Simulation summary

Compound	System	Method	Average Bader charge per Gd atom [e]	Average Bader charge per Hf atom [e]	Average Bader charge per O atom [e]
Gd:HfO2 in the antipolar Pbca phase, 6.25 cation% Gd, with compensating V_O on 1.56% of O sites	clamped to the polar phase's (111) plane at +3% biaxial strain, in its own lowest orientation, one quasi-random Hf30Gd2O63 cell	r²SCAN+rVV10	2.22	2.73	-1.37